Relaxed structures from a DFT study of CH3C(CH2)NCHCH adsorbed on Ni/Si-terminated NiSi(010) (axes b < a < c)

They can include metastable forms and reference structures, such as a clean host or a free molecule. Learned potentials proposed many of the starting structures, and made any amorphous part.

A slab (C5H7NNi40Si40), relaxed in rev-vdW-DF2 with the first 32 atoms held:
93
Lattice="11.2008 0 0 -5.6004 10.3126 0 0 0 25" pbc="T T F"
Ni 1.742 0.04 6
Ni 7.342 0.04 6
Si -0.473 0.931 6
Si 5.128 0.931 6
Ni 1.058 2.618 6
Ni 6.659 2.618 6
Si 3.273 3.509 6
Si 8.873 3.509 6
Ni 1.742 5.196 6
Ni 7.343 5.196 6
Si -0.473 6.087 6
Si 5.128 6.087 6
Ni 1.058 7.774 6
Ni 6.659 7.774 6
Si -2.328 8.666 6
Si 3.273 8.666 6
Si 2.328 1.647 7.682
Si 7.928 1.647 7.682
Ni -1.058 2.538 7.682
Ni 4.542 2.538 7.682
Si 0.473 4.225 7.682
Si 6.073 4.225 7.682
Ni -1.742 5.117 7.682
Ni 3.858 5.117 7.682
Si -3.273 6.803 7.682
Si 2.328 6.803 7.682
Ni -1.058 7.695 7.682
Ni 4.542 7.695 7.682
Si 0.473 9.382 7.682
Si 6.073 9.382 7.682
Ni -1.742 10.273 7.682
Ni 3.858 10.273 7.682
Si 5.157 0.931 9.332
Si 3.239 3.515 9.32
Si 5.174 6.101 9.302
Si 3.256 8.688 9.326
Ni 1.742 0.043 9.383
Ni 7.349 0.054 9.355
Si -0.473 0.945 9.355
Ni 1.039 2.634 9.365
Ni 6.687 2.627 9.388
Si 8.894 3.509 9.376
Ni 1.71 5.208 9.378
Ni 7.374 5.202 9.361
Si -0.507 6.094 9.376
Ni 1.033 7.781 9.353
Ni 6.677 7.794 9.351
Si -2.318 8.65 9.373
Ni 3.869 5.136 10.914
Ni 4.542 7.699 10.941
Si 2.399 1.667 10.988
Ni 4.544 2.536 10.955
Si 6.009 4.257 10.979
Si 2.373 6.834 10.974
Si 0.439 9.361 11.019
Si 6.04 9.387 11.046
Ni -1.722 10.264 10.999
Ni 3.89 10.271 11.035
Si 7.963 1.627 11.076
Ni -1.086 2.535 11.102
Si 0.421 4.229 11.061
Ni -1.728 5.111 11.116
Si -3.272 6.789 11.057
Ni -1.093 7.669 11.124
Ni 7.327 0.028 12.544
Ni 1.754 0.117 12.495
Ni 1.175 2.687 12.509
Ni 6.605 2.677 12.498
Ni 1.81 5.243 12.469
Ni 7.214 5.24 12.543
Ni 1.106 7.8 12.527
Si 5.208 0.905 12.635
Ni 6.613 7.797 12.559
Si 3.221 8.608 12.625
Si -0.365 0.985 12.691
Si 3.303 3.537 12.652
Si 8.719 3.547 12.696
Si -0.341 6.077 12.741
Si 5.084 6.078 12.669
Si -2.458 8.684 12.666
H -2.262 6.043 14.304
C 10.028 0.986 14.387
N -1.62 3.395 14.369
C -1.203 5.788 14.496
H 9.959 0.058 14.966
C 9.603 2.105 14.997
C -1.03 4.419 14.971
H -0.76 6.507 15.199
H 9.203 2.106 16.017
H 0.321 3.17 16.107
C -0.113 4.178 16.126
H 0.692 4.926 16.111
H -0.657 4.305 17.079

A slab (C5H7NNi40Si40), relaxed in rev-vdW-DF2 with the first 32 atoms held:
93
Lattice="11.2008 0 0 -5.6004 10.3126 0 0 0 25" pbc="T T F"
Ni 1.742 0.04 6
Ni 7.342 0.04 6
Si -0.473 0.931 6
Si 5.128 0.931 6
Ni 1.058 2.618 6
Ni 6.659 2.618 6
Si 3.273 3.509 6
Si 8.873 3.509 6
Ni 1.742 5.196 6
Ni 7.343 5.196 6
Si -0.473 6.087 6
Si 5.128 6.087 6
Ni 1.058 7.774 6
Ni 6.659 7.774 6
Si -2.328 8.666 6
Si 3.273 8.666 6
Si 2.328 1.647 7.682
Si 7.928 1.647 7.682
Ni -1.058 2.538 7.682
Ni 4.542 2.538 7.682
Si 0.473 4.225 7.682
Si 6.073 4.225 7.682
Ni -1.742 5.117 7.682
Ni 3.858 5.117 7.682
Si -3.273 6.803 7.682
Si 2.328 6.803 7.682
Ni -1.058 7.695 7.682
Ni 4.542 7.695 7.682
Si 0.473 9.382 7.682
Si 6.073 9.382 7.682
Ni -1.742 10.273 7.682
Ni 3.858 10.273 7.682
Si -0.465 0.939 9.341
Si 5.154 0.958 9.334
Ni 1.048 2.635 9.335
Si 3.25 3.512 9.335
Si 8.868 3.497 9.341
Ni 7.366 5.202 9.339
Si -0.463 6.084 9.342
Si 5.165 6.09 9.314
Si 3.252 8.681 9.33
Ni 1.744 0.05 9.392
Ni 7.345 0.054 9.357
Ni 6.678 2.648 9.394
Ni 1.72 5.199 9.396
Ni 1.036 7.782 9.356
Ni 6.673 7.781 9.352
Si -2.322 8.651 9.378
Ni 3.872 5.137 10.95
Si 2.351 1.723 11.034
Ni -1.078 2.529 11.03
Ni 4.548 2.578 11.004
Ni -1.709 5.08 10.994
Si 2.348 6.825 11.005
Ni 4.519 7.69 10.973
Si 0.431 9.353 11.024
Si 6.018 9.366 11.008
Ni -1.721 10.311 10.982
Ni 3.865 10.274 11.034
Si 7.959 1.638 11.06
Si 0.473 4.162 11.116
Si 6.072 4.29 11.051
Si -3.272 6.732 11.058
Ni -1.082 7.632 11.096
Ni 1.749 0.073 12.423
Ni 7.334 0.032 12.537
Ni 6.665 2.667 12.525
Ni 1.79 5.266 12.523
Ni 6.631 7.817 12.529
Si -0.4 0.944 12.625
Si 5.236 0.925 12.605
Si 3.251 3.551 12.643
Si 5.148 6.082 12.636
Ni 1.072 7.796 12.556
Si -2.423 8.697 12.576
Ni 1.169 2.638 12.745
Si 8.773 3.554 12.69
Ni 7.306 5.283 12.73
Si -0.389 6.035 12.738
Si 3.208 8.616 12.669
N -1.362 3.868 14.129
C -0.123 1.741 14.269
C -2.801 5.765 14.342
C -1.347 5.328 14.356
H -2.876 6.849 14.515
C -0.405 3.066 14.637
H 0.497 1.193 14.986
H 7.848 5.249 15.152
H 0.148 3.475 15.487
H 0.459 5.545 15.602
C -0.62 5.761 15.627
H -0.733 6.849 15.736
H -1.066 5.28 16.515

A slab (C5H7NNi40Si40), relaxed in rev-vdW-DF2 with the first 32 atoms held:
93
Lattice="11.2008 0 0 -5.6004 10.3126 0 0 0 25" pbc="T T F"
Ni 1.742 0.04 6
Ni 7.342 0.04 6
Si -0.473 0.931 6
Si 5.128 0.931 6
Ni 1.058 2.618 6
Ni 6.659 2.618 6
Si 3.273 3.509 6
Si 8.873 3.509 6
Ni 1.742 5.196 6
Ni 7.343 5.196 6
Si -0.473 6.087 6
Si 5.128 6.087 6
Ni 1.058 7.774 6
Ni 6.659 7.774 6
Si -2.328 8.666 6
Si 3.273 8.666 6
Si 2.328 1.647 7.682
Si 7.928 1.647 7.682
Ni -1.058 2.538 7.682
Ni 4.542 2.538 7.682
Si 0.473 4.225 7.682
Si 6.073 4.225 7.682
Ni -1.742 5.117 7.682
Ni 3.858 5.117 7.682
Si -3.273 6.803 7.682
Si 2.328 6.803 7.682
Ni -1.058 7.695 7.682
Ni 4.542 7.695 7.682
Si 0.473 9.382 7.682
Si 6.073 9.382 7.682
Ni -1.742 10.273 7.682
Ni 3.858 10.273 7.682
Ni 7.334 0.055 9.34
Si -0.458 0.955 9.33
Si 3.249 3.517 9.336
Si 5.153 6.099 9.33
Si 3.232 8.671 9.309
Ni 1.768 0.04 9.35
Si 5.127 0.919 9.365
Ni 1.053 2.636 9.351
Ni 6.661 2.628 9.378
Si 8.874 3.522 9.357
Ni 1.716 5.204 9.392
Ni 7.358 5.21 9.371
Si -0.492 6.091 9.378
Ni 1.033 7.783 9.362
Ni 6.689 7.79 9.378
Si -2.294 8.669 9.375
Ni 4.523 7.711 10.94
Ni 3.853 10.274 10.947
Si 2.377 1.629 10.997
Si 7.949 1.643 11.039
Ni -1.095 2.527 11.043
Ni 4.531 2.529 10.997
Si 5.997 4.247 10.99
Ni 3.846 5.128 10.98
Si 2.366 6.839 11.008
Si 0.483 9.377 11.047
Si 6.022 9.409 10.975
Si 0.43 4.199 11.066
Ni -1.719 5.112 11.102
Si -3.211 6.821 11.059
Ni -1.061 7.695 11.108
Ni -1.697 10.254 11.108
Ni 1.704 0.068 12.499
Ni 1.088 2.592 12.517
Ni 6.649 2.697 12.503
Ni 1.759 5.242 12.514
Ni 7.234 5.27 12.496
Ni 6.62 7.835 12.475
Ni 7.381 0.072 12.571
Si -0.418 0.873 12.624
Si 3.187 3.483 12.635
Si 5.122 6.129 12.649
Ni 1.149 7.83 12.563
Si 5.251 0.948 12.666
Si 8.757 3.566 12.687
Si -0.364 6.125 12.707
Si 3.29 8.659 12.683
Si -2.409 8.681 12.753
H -0.413 3.581 14.113
C -1.474 3.698 14.41
N -1.226 6.094 14.398
C -1.695 8.482 14.482
C -1.734 5.009 14.977
H 9.418 2.876 15.068
C -1.309 7.339 15.079
H -1.688 9.376 15.116
H -3.221 6.061 16.131
H -1.017 7.301 16.133
H 7.919 4.269 16.243
C -2.619 5.142 16.174
H -2.017 5.174 17.1

A slab (C5H7NNi40Si40), relaxed in rev-vdW-DF2 with the first 32 atoms held:
93
Lattice="11.2008 0 0 -5.6004 10.3126 0 0 0 25" pbc="T T F"
Ni 1.742 0.04 6
Ni 7.342 0.04 6
Si -0.473 0.931 6
Si 5.128 0.931 6
Ni 1.058 2.618 6
Ni 6.659 2.618 6
Si 3.273 3.509 6
Si 8.873 3.509 6
Ni 1.742 5.196 6
Ni 7.343 5.196 6
Si -0.473 6.087 6
Si 5.128 6.087 6
Ni 1.058 7.774 6
Ni 6.659 7.774 6
Si -2.328 8.666 6
Si 3.273 8.666 6
Si 2.328 1.647 7.682
Si 7.928 1.647 7.682
Ni -1.058 2.538 7.682
Ni 4.542 2.538 7.682
Si 0.473 4.225 7.682
Si 6.073 4.225 7.682
Ni -1.742 5.117 7.682
Ni 3.858 5.117 7.682
Si -3.273 6.803 7.682
Si 2.328 6.803 7.682
Ni -1.058 7.695 7.682
Ni 4.542 7.695 7.682
Si 0.473 9.382 7.682
Si 6.073 9.382 7.682
Ni -1.742 10.273 7.682
Ni 3.858 10.273 7.682
Ni 7.357 0.04 9.338
Si -0.461 0.922 9.344
Si 5.157 0.958 9.324
Ni 1.038 2.638 9.333
Si 3.24 3.529 9.333
Si 8.868 3.504 9.334
Ni 7.362 5.205 9.345
Si -0.467 6.08 9.349
Si 5.151 6.099 9.327
Ni 1.738 0.048 9.386
Ni 6.672 2.65 9.391
Ni 1.718 5.208 9.413
Ni 1.051 7.778 9.357
Ni 6.67 7.776 9.361
Si -2.338 8.64 9.365
Si 3.286 8.681 9.356
Ni -1.744 10.306 10.935
Si 7.943 1.585 11.02
Si 2.33 1.727 11.026
Ni -1.069 2.506 11.005
Ni 4.511 2.58 10.973
Ni -1.711 5.077 11.02
Ni 3.889 5.151 10.996
Si 2.366 6.834 11.014
Ni 4.544 7.695 11.034
Si 0.412 9.366 10.989
Si 6.061 9.356 11.04
Si 0.453 4.17 11.129
Si 6.07 4.3 11.054
Si -3.276 6.725 11.085
Ni -1.084 7.639 11.065
Ni 3.9 10.274 11.083
Ni 1.783 0.089 12.45
Ni 6.571 2.607 12.43
Ni 7.29 0.03 12.53
Si 8.677 3.427 12.543
Ni 1.766 5.283 12.521
Ni 1.069 7.828 12.524
Si 5.158 0.875 12.614
Si 3.236 3.558 12.637
Ni 6.69 7.822 12.592
Si -2.384 8.702 12.593
Si -0.346 0.956 12.689
Ni 1.157 2.664 12.736
Si -0.401 6.094 12.746
Si 5.232 6.075 12.677
Si 3.19 8.645 12.678
Ni 7.367 5.214 12.759
N -1.879 3.547 14.154
C -0.186 1.828 14.326
C -2.479 4.897 14.392
C -1.368 5.929 14.407
H -1.784 6.924 14.636
C -0.857 2.969 14.787
H 0.495 1.374 15.052
H -0.631 5.711 15.207
H 7.057 4.127 15.563
C 7.841 4.895 15.632
H -0.544 3.423 15.737
H 7.361 5.873 15.767
H 8.449 4.684 16.535

A slab (C5H7NNi40Si40), relaxed in rev-vdW-DF2 with the first 32 atoms held:
93
Lattice="11.2008 0 0 -5.6004 10.3126 0 0 0 25" pbc="T T F"
Ni 1.742 0.04 6
Ni 7.342 0.04 6
Si -0.473 0.931 6
Si 5.128 0.931 6
Ni 1.058 2.618 6
Ni 6.659 2.618 6
Si 3.273 3.509 6
Si 8.873 3.509 6
Ni 1.742 5.196 6
Ni 7.343 5.196 6
Si -0.473 6.087 6
Si 5.128 6.087 6
Ni 1.058 7.774 6
Ni 6.659 7.774 6
Si -2.328 8.666 6
Si 3.273 8.666 6
Si 2.328 1.647 7.682
Si 7.928 1.647 7.682
Ni -1.058 2.538 7.682
Ni 4.542 2.538 7.682
Si 0.473 4.225 7.682
Si 6.073 4.225 7.682
Ni -1.742 5.117 7.682
Ni 3.858 5.117 7.682
Si -3.273 6.803 7.682
Si 2.328 6.803 7.682
Ni -1.058 7.695 7.682
Ni 4.542 7.695 7.682
Si 0.473 9.382 7.682
Si 6.073 9.382 7.682
Ni -1.742 10.273 7.682
Ni 3.858 10.273 7.682
Ni 7.334 0.055 9.34
Si -0.458 0.955 9.33
Si 3.249 3.517 9.336
Si 5.153 6.099 9.33
Si 3.232 8.671 9.309
Ni 1.768 0.04 9.351
Si 5.127 0.919 9.365
Ni 1.053 2.636 9.351
Ni 6.661 2.628 9.378
Si 8.874 3.522 9.357
Ni 1.716 5.204 9.392
Ni 7.358 5.21 9.372
Si -0.492 6.091 9.377
Ni 1.033 7.783 9.362
Ni 6.689 7.79 9.378
Si -2.294 8.669 9.375
Ni 4.523 7.711 10.94
Ni 3.853 10.274 10.946
Si 2.378 1.628 10.997
Si 7.949 1.643 11.039
Ni -1.095 2.527 11.042
Ni 4.531 2.529 10.997
Si 5.997 4.247 10.991
Ni 3.846 5.128 10.98
Si 2.367 6.839 11.008
Si 0.483 9.377 11.047
Si 6.022 9.408 10.975
Si 0.43 4.199 11.065
Ni -1.719 5.112 11.102
Si -3.211 6.821 11.059
Ni -1.061 7.696 11.108
Ni -1.697 10.254 11.108
Ni 1.704 0.067 12.499
Ni 1.088 2.591 12.516
Ni 6.649 2.697 12.504
Ni 1.759 5.242 12.513
Ni 7.235 5.27 12.497
Ni 6.621 7.835 12.475
Ni 7.381 0.072 12.571
Si -0.418 0.872 12.624
Si 3.187 3.483 12.634
Si 5.123 6.128 12.648
Ni 1.149 7.83 12.562
Si 5.251 0.948 12.667
Si 8.758 3.567 12.688
Si -0.364 6.125 12.705
Si 3.29 8.66 12.683
Si -2.409 8.681 12.753
H -0.408 3.579 14.106
C -1.468 3.696 14.409
N -1.223 6.093 14.398
C -1.695 8.48 14.483
C -1.723 5.006 14.981
H 9.428 2.872 15.067
C -1.307 7.338 15.079
H -1.689 9.374 15.117
H -3.22 6.041 16.136
H -1.015 7.301 16.133
C -2.593 5.139 16.189
H 7.969 4.252 16.287
H -1.978 5.21 17.104
